When Al4CuRu (100) [I422] (d_slab = 6.0 Å) is calculated with PBE, the mean distance to the nearest neighbour is 2.514 Å, the distance between the film's outermost nuclei is 4.740 Å and the shortest distance between two atoms is 2.496 Å.

When Al5Mg (010) [C2/m] (d_slab = 8.8 Å) is calculated with PBEsol, the mean distance to the nearest neighbour is 2.758 Å, the distance between the film's outermost nuclei is 7.431 Å and the shortest distance between two atoms is 2.707 Å.